In2ZrCl6 (P-3m1) was studied in SCAN+rVV10, where its electron effective mass equals 0.91 m_e.